K3GdSb2O6 [P-3m1]
functional: r2SCAN meta-GGA
enthalpy of formation: -2.15 eV per atom

NiSbO(PO4)2 [Pnma]
functional: r2SCAN+U
enthalpy of formation: -1.88 eV per atom

Rb2CrSnBr6 [I4/mmm]
functional: r2SCAN+U+rVV10
enthalpy of formation: -1.31 eV per atom

FeCo10B3 [Fm-3m]
functional: r2SCAN meta-GGA
enthalpy of formation: -0.08 eV per atom

Ba3Sc2O5Te [P4/mmm]
functional: r2SCAN meta-GGA
enthalpy of formation: -3.21 eV per atom

RbDy2Ag3Te5 [Cmcm]
functional: r2SCAN+rVV10
enthalpy of formation: -1.03 eV per atom

Ca6Ir7Al16 [Fm-3m]
functional: r2SCAN meta-GGA
enthalpy of formation: -0.82 eV per atom

VMo [Cmmm]
functional: r2SCAN meta-GGA
enthalpy of formation: -0.10 eV per atom

LaRh3Al2 [P6/mmm]
functional: r2SCAN meta-GGA
enthalpy of formation: -0.95 eV per atom

RbKAuP [P2_1/m]
functional: r2SCAN+rVV10
enthalpy of formation: -0.56 eV per atom

CsK2Mn(PO4)2 [C2/m]
functional: r2SCAN+U
enthalpy of formation: -2.46 eV per atom

Cs4AgBr2Cl [P2/m]
functional: r2SCAN+rVV10
enthalpy of formation: -1.51 eV per atom